r²SCAN+rVV10 run on bilayer MoSe2 capped with a single layer of WSe2 in an AbA BaB AbA arrangement, bottom-up stacking notation, uppercase anions, strained into a commensurate 1×1 cell (remark: not checked against measurements) finished: interlayer charge transfer (electrons moving from layer 1 up to layer 2) = -0.10 ×10¹² cm⁻², interlayer charge transfer (electrons moving from layer 2 up to layer 3) = -0.96 ×10¹² cm⁻²